the gas-phase reaction Hf(CH3O)2(OH)2 + H2O → Hf(CH3O)(OH)3 + CH3OH was studied in ωB97M-V//ωB97X-D3(BJ), where its Eckart tunneling factor at the highest transition state (100 °C) equals 1, its Eckart tunneling factor at the highest transition state (200 °C) equals 1, its Eckart tunneling factor at the highest transition state (300 °C) equals 1 and its Eckart tunneling factor at the highest transition state (400 °C) equals 1.
Within ωB97M-V//ωB97X-D3(BJ), the gas-phase protolysis Mo(NH2)Cl4 + NH3 → Mo(NH2)2Cl3 + HCl is found to have a Eckart tunneling factor at the highest transition state (100 °C) of 1, a Eckart tunneling factor at the highest transition state (200 °C) of 1, a Eckart tunneling factor at the highest transition state (300 °C) of 1 and a Eckart tunneling factor at the highest transition state (400 °C) of 1.
the gas-phase silylation Cu(iPr-amd) + Si2Cl6 → Cu(SiCl3) + SiCl3N(C(CH3)(NCH(CH3)2))(CH(CH3)2) (iPr-amd: N,N'-diisopropylacetamidinate) was studied in ωB97M-V//ωB97X-D3(BJ), where its Eckart tunneling factor at the highest transition state (100 °C) equals 1, its Eckart tunneling factor at the highest transition state (200 °C) equals 1, its Eckart tunneling factor at the highest transition state (300 °C) equals 1 and its Eckart tunneling factor at the highest transition state (400 °C) equals 1.
the gas-phase ligand exchange ReF6 + SiH2Cl2 → ReClF5 + SiH2ClF was studied in ωB97M-V//ωB97X-D3(BJ), where its Eckart tunneling factor at the highest transition state (100 °C) equals 1, its Eckart tunneling factor at the highest transition state (200 °C) equals 1, its Eckart tunneling factor at the highest transition state (300 °C) equals 1 and its Eckart tunneling factor at the highest transition state (400 °C) equals 1.
the gas-phase abstraction Ir(acac)3 + CH3 → Ir(CH3C(O)CHC(CH2)O)(acac)2 + CH4 (acac: acetylacetonate) was studied in ωB97M-V//ωB97X-D3(BJ), where its Eckart tunneling factor at the highest transition state (100 °C) equals 8.4, its Eckart tunneling factor at the highest transition state (200 °C) equals 3.5, its Eckart tunneling factor at the highest transition state (300 °C) equals 2.3 and its Eckart tunneling factor at the highest transition state (400 °C) equals 1.8.
the gas-phase protolysis SiCl(NH2)3 + NH3 → Si(NH2)4 + HCl was studied in ωB97M-V//ωB97X-D3(BJ), where its Eckart tunneling factor at the highest transition state (100 °C) equals 1, its Eckart tunneling factor at the highest transition state (200 °C) equals 1, its Eckart tunneling factor at the highest transition state (300 °C) equals 1 and its Eckart tunneling factor at the highest transition state (400 °C) equals 1.
Within ωB97M-V//ωB97X-D3(BJ), the gas-phase reaction Ta(CH3)3Cl2 + CH3OH → Ta(CH3O)(CH3)3Cl + HCl is found to have a Eckart tunneling factor at the highest transition state (100 °C) of 1.4, a Eckart tunneling factor at the highest transition state (200 °C) of 1.2, a Eckart tunneling factor at the highest transition state (300 °C) of 1.2 and a Eckart tunneling factor at the highest transition state (400 °C) of 1.1.
the gas-phase oxidative addition Ir(acac)(cod) + CH3CH2I -> Ir(C2H5)(acac)(cod)I (acac = acetylacetonate, cod = 1,5-cyclooctadiene) (acac: acetylacetonate, cod: 1,5-cyclooctadiene) was studied in ωB97M-V//ωB97X-D3(BJ), where its Eckart tunneling factor at the highest transition state (100 °C) equals 1.1, its Eckart tunneling factor at the highest transition state (200 °C) equals 1.1, its Eckart tunneling factor at the highest transition state (300 °C) equals 1 and its Eckart tunneling factor at the highest transition state (400 °C) equals 1.
the gas-phase reaction Mo(CH2CHCH2)Cp(CO)2 + AlH(CH3)2 → MoHCp(CO)2 + Al(CH2CHCH2)(CH3)2 was studied in ωB97M-V//ωB97X-D3(BJ), where its Eckart tunneling factor at the highest transition state (100 °C) equals 1, its Eckart tunneling factor at the highest transition state (200 °C) equals 1, its Eckart tunneling factor at the highest transition state (300 °C) equals 1 and its Eckart tunneling factor at the highest transition state (400 °C) equals 1.
Within ωB97M-V//ωB97X-D3(BJ), the gas-phase protolysis Pt(CH3)(cod)(OH) + H2O → Pt(cod)(OH)2 + CH4 (cod: 1,5-cyclooctadiene) is found to have a Eckart tunneling factor at the highest transition state (100 °C) of 5.8, a Eckart tunneling factor at the highest transition state (200 °C) of 2.6, a Eckart tunneling factor at the highest transition state (300 °C) of 1.8 and a Eckart tunneling factor at the highest transition state (400 °C) of 1.5.
Within ωB97M-V//ωB97X-D3(BJ), the gas-phase reaction ZrF3I + HI → ZrF2I2 + HF is found to have a Eckart tunneling factor at the highest transition state (100 °C) of 1, a Eckart tunneling factor at the highest transition state (200 °C) of 1, a Eckart tunneling factor at the highest transition state (300 °C) of 1 and a Eckart tunneling factor at the highest transition state (400 °C) of 1.
the gas-phase reaction WF4I2 + HI → WF3I3 + HF was studied in ωB97M-V//ωB97X-D3(BJ), where its Eckart tunneling factor at the highest transition state (100 °C) equals 1.8, its Eckart tunneling factor at the highest transition state (200 °C) equals 1.4, its Eckart tunneling factor at the highest transition state (300 °C) equals 1.3 and its Eckart tunneling factor at the highest transition state (400 °C) equals 1.2.
the gas-phase reaction Mo(OH)2Cl3 + H2O → Mo(OH)3Cl2 + HCl was studied in ωB97M-V//ωB97X-D3(BJ), where its Eckart tunneling factor at the highest transition state (100 °C) equals 1.1, its Eckart tunneling factor at the highest transition state (200 °C) equals 1.1, its Eckart tunneling factor at the highest transition state (300 °C) equals 1.1 and its Eckart tunneling factor at the highest transition state (400 °C) equals 1.
the gas-phase reaction Ti(CH3)Cl3 + H2O2 → Ti(OOH)Cl3 + CH4 was studied in ωB97M-V//ωB97X-D3(BJ), where its Eckart tunneling factor at the highest transition state (100 °C) equals 2.3, its Eckart tunneling factor at the highest transition state (200 °C) equals 1.6, its Eckart tunneling factor at the highest transition state (300 °C) equals 1.4 and its Eckart tunneling factor at the highest transition state (400 °C) equals 1.3.
Within ωB97M-V//ωB97X-D3(BJ), the gas-phase abstraction Ir(EtCp)(CO)2 + Cl → Ir(cyclo[C(CH2CH2)CHCHCHCH])(CO)2 + HCl is found to have a Eckart tunneling factor at the highest transition state (100 °C) of 1, a Eckart tunneling factor at the highest transition state (200 °C) of 1, a Eckart tunneling factor at the highest transition state (300 °C) of 1 and a Eckart tunneling factor at the highest transition state (400 °C) of 1.
Within ωB97M-V//ωB97X-D3(BJ), the ligand redistribution WH2F4(g) + AlH3(g) → WH3F3(g) + AlH2F(g) is found to have a Eckart tunneling factor at the highest transition state (100 °C) of 1, a Eckart tunneling factor at the highest transition state (200 °C) of 1, a Eckart tunneling factor at the highest transition state (300 °C) of 1 and a Eckart tunneling factor at the highest transition state (400 °C) of 1.